Computed values

| formula | system | theory | remark | result |
|---|---|---|---|---|
| amorphous HfO2 with 6.7 F atoms/nm² | Cl atom (in Cl5Si2; bonded to Si, and to Hf of the surface) of reacted Si2Cl6 (split into Cl5FSi2 (with F from the slab, on Hf) and Cl (on Hf)), coverage 0.84 per nm² | PBEsol ΔSCF on r²SCAN+rVV10 geometries | not checked against measurements; one small patch, and a learned potential made the glass; the surface is metastable, as it has a lower form; other products may be lower | core-level Cl 2p3/2 binding-energy shift (relative to Cl bonded to Si in gaseous Si2Cl6) -0.04 eV |
| a-SiO2 (4.1 OH/nm²) | Cl atom (in Cl3Mo; bonded to Mo; accepting an H bond from O; one of 3 alike) of the adsorbed product of the step O-H* + O-MoCl4* → (O)2MoCl3* + HCl (earlier: MoCl5 binds at O-H and loses Cl as HCl), coverage 0.69 per nm² | r²SCAN ΔSCF on r²SCAN+rVV10 geometries | not checked against measurements; one small patch, and a learned potential made the glass; the surface is metastable, as it has a lower form; the product may have lower forms | core-level Cl 2p3/2 binding-energy shift (relative to Cl bonded to H in gaseous HCl) -2.50 eV; initial-state part of the Cl 2p3/2 shift (relative to Cl bonded to H in gaseous HCl) 0.03 eV; final-state (screening) part of the Cl 2p3/2 shift (relative to Cl bonded to H in gaseous HCl) -2.53 eV |